Calculated properties

compound	space group	system	functional	remark	surface energy γ [J m-2]
anti-CdI2-type Ti2O	P-3m1	(11-20)-oriented surface, 8.9 Å slab	PBE+U	doubtful: it includes the strain energy of another functional's geometry	2.10
ordered Sn0.5Si0.5O2	I41/amd	(110)-oriented surface, 4.6 Å slab	PBE+D3(BJ)	doubtful: it includes the strain energy of another functional's geometry	1.30
ordered Hf0.5Ti0.5O2	I-4m2	(100)-oriented surface, 7.8 Å slab	DFT (PBEsol)	-	0.77
HfSiSe	P4/nmm	(100)-oriented surface, 3.6 Å slab	CHGNet 0.3.0+D3(BJ) (machine-learned potential)	-	1.41
Tl3Th	Pm-3m	(111)-oriented surface, 5.5 Å slab	DFT (PBEsol)	-	0.89
PbTl3	P63/mmc	(0001)-oriented surface, 5.6 Å slab	rev-vdW-DF2	doubtful: it includes the strain energy of another functional's geometry	0.35
RuB2	Pmmn	(100) surface, 14.2 Å film	DFT (PBEsol)	-	2.90
InGaAs2	Pmn21	(100) surface, 4.1 Å film	DFT (PBEsol)	-	0.45
Al3NAs2	I-4m2	(100)-oriented surface, 9.4 Å slab	PET-OMAD-S (machine-learned potential)	-	0.65
CuPt-type GaAs0.5Sb0.5	-	(11-20)-oriented surface, 6.4 Å slab	MACE-MPA-0 (machine-learned potential)	-	0.45
wurtzite AlN	-	(10-10)-oriented surface, 13.5 Å slab	DFT (PBEsol)	doubtful: it includes the strain energy of another functional's geometry	2.30
ordered Mg0.5Hg0.5S	P4/mmm	(110)-oriented surface, 8.1 Å slab	DFT (PBEsol)	doubtful: it includes the strain energy of another functional's geometry	0.39
MoSiC2	P63mc	(11-20)-oriented surface, 7.8 Å slab	rev-vdW-DF2	doubtful: it includes the strain energy of another functional's geometry	2.13
Y3C2Br	P-3m1	(11-20)-oriented surface, 3.6 Å slab	DFT (PBE)	doubtful: it includes the strain energy of another functional's geometry	1.08
SrCaTi2O6	I-42m	(100) surface, 10.9 Å film	DFT (PBEsol)	doubtful: it includes the strain energy of another functional's geometry	1.14
WTaN2	P-6m2	(11-20)-oriented surface, 5.8 Å slab	DFT (PBEsol)	-	2.54
HfCaRb2Se4	C2/m	(010)-oriented surface, 4.0 Å slab	DFT (PBEsol)	-	0.28
ordered Zr0.5Ti0.5Si2	Amm2	(010)-oriented surface, 7.1 Å slab	optB88-vdW	doubtful: it includes the strain energy of another functional's geometry	2.00
AuCuSnBi	P3m1	(11-20) surface, 8.9 Å film	r2SCAN meta-GGA	doubtful: it includes the strain energy of another functional's geometry	0.62
beta-PbLi	-	(110)-oriented surface, 14.9 Å slab	DFT (PBE)	doubtful: it includes the strain energy of another functional's geometry	0.45
WP	P-6m2	(11-20) surface, 8.0 Å film	DFT (PBEsol)	-	2.67
K2PdC2	P-3m1	(11-20) surface, 10.4 Å film	DFT-LDA	-	0.46
β-AlLi5O4	-	(010)-oriented surface, 12.8 Å slab	r2SCAN meta-GGA	-	1.15
ordered Cd0.2Hg0.8S	I-4m2	(100)-oriented surface, 8.5 Å slab	MACE-MPA-0 (machine-learned potential)	-	0.18